Simulation summary

CoMnO5Sr2 (No. 46)
functional: r²SCAN+U
formation energy from the elements: -2.4 eV per atom

CaMn2O4 (No. 11)
functional: r²SCAN+U+rVV10
formation energy from the elements: -2.4 eV per atom

KGe2N3 (Cmc21)
functional: r2SCAN
formation energy from the elements: -0.3 eV per atom

Ba3SnN (P63/mmc)
functional: r²SCAN+rVV10
formation energy from the elements: -0.8 eV per atom

zinc silicon arsenide (No. 33)
functional: r2SCAN
formation energy from the elements: -0.3 eV per atom
expt.: ZnSiAs2 (I-42d): formation enthalpy = -92.9 kJ/mol

K2O6RuTa (No. 225)
functional: r2SCAN
formation energy from the elements: -2.2 eV per atom

AgSbSe3Tl2 (No. 198)
functional: r²SCAN+rVV10
formation energy from the elements: -0.3 eV per atom

B16W3 (No. 156)
functional: PBE
formation energy from the elements: 0.1 eV per atom

BaTc2As2 (I4/mmm)
functional: r2SCAN
formation energy from the elements: -0.6 eV per atom

B2Fe8YZr (No. 191)
functional: r2SCAN
formation energy from the elements: -0.2 eV per atom

SrAu2O2 (I41/amd)
functional: r²SCAN+rVV10
formation energy from the elements: -1.2 eV per atom

Cu3Mn2O6 (C2/m)
functional: r2SCAN
formation energy from the elements: -1.4 eV per atom

BiCdISe2 (No. 12)
functional: optB86b-vdW
formation energy from the elements: -0.5 eV per atom

InSeF (R3m)
functional: r²SCAN+rVV10
formation energy from the elements: -1.5 eV per atom

NaS2SeTl (No. 36)
functional: r²SCAN+rVV10
formation energy from the elements: -0.5 eV per atom

As3CsMn3Na2 (No. 129)
functional: r2SCAN
formation energy from the elements: -0.6 eV per atom

C2NTa3 (No. 160)
functional: r2SCAN
formation energy from the elements: -0.8 eV per atom

AuBeGaNb5 (No. 69)
functional: r2SCAN
formation energy from the elements: -0.2 eV per atom

CsO2Ti (No. 82)
functional: r²SCAN+U
formation energy from the elements: -2.5 eV per atom

Ni3O6Pb (No. 12)
functional: r²SCAN+rVV10
formation energy from the elements: -1.1 eV per atom

Sr8Fe2O7N2 (C2/m)
functional: r²SCAN+rVV10
formation energy from the elements: -2.3 eV per atom

F8PtXe (No. 2)
functional: r2SCAN
formation energy from the elements: -1.0 eV per atom

C2GaKN4 (No. 12)
functional: r2SCAN
formation energy from the elements: -0.3 eV per atom

CoGeH2Lu (No. 187)
functional: r²SCAN+rVV10
formation energy from the elements: -0.5 eV per atom